{"formula": "NH3/wz-ZnO(10-10) (clean)", "case": "molecular adsorption, coverage 0.75 nm⁻²", "xc": "RPA@PBEsol//r²SCAN+rVV10", "electronic adsorption energy ΔE_ads, exothermic negative [eV]": -1.28}
{"formula": "amorphous-phase InGaZnO4", "case": "O atom (bonded to 2 In and 1 Ga; to 2 In, 1 Ga and 1 Zn without the defect; 2.52 Å from the defect) at an O vacancy holding one H (charge -1; as H on metal; the missing O was bonded to 2 Ga and 1 Zn; nearest metals In at 2.0 Å, In at 2.1 Å, In at 2.4 Å, Ga at 2.8 Å and Ga at 3.5 Å)", "xc": "r2SCAN", "remark": "such values missed their lab check; a learned potential made the glass; it may ionize in a larger cell; metals trap two of the electrons, and in HSE06 such forms are almost never as stable as charge +1", "C_Q(¹⁷O) [MHz]": 5.49, "electric-field-gradient (EFG) asymmetry η": 0.72}
{"formula": "amorphous indium gallium oxide with an atomic In:Ga ratio of 3:1", "case": "O atom (of a hydroxyl; neighbours Ga at 1.92 Å (which has 3 O), In at 2.32 Å (6 O), In at 2.34 Å (6 O); H at 0.970 Å; 0.97 Å from the defect) at an O vacancy holding two H (charge +2; as one H on metal and a hydroxyl; the missing O was bonded to 2 In and 2 Ga; nearest metals Ga at 2.0 Å, In at 2.2 Å, Ga at 2.2 Å, In at 2.7 Å and Ga at 3.4 Å)", "xc": "LAK ΔSCF on r²SCAN geometries", "remark": "a learned potential made the glass; without the cell's charged background, about 0.2 eV higher per unit of positive charge", "O 1s chemical shift in binding energy, referenced to the average of all O sites in the defect-free film [eV]": 2.56}
{"formula": "transfer of one H atom from adsorbed C6H6 to the Mo(110) surface to leave adsorbed cyclo[CCHCHCHCHCH]", "xc": "r²SCAN+rVV10//rev-vdW-DF2", "remark": "not checked against measurements", "reaction energy at infinite separation of the adsorbed species [eV]": 0.07}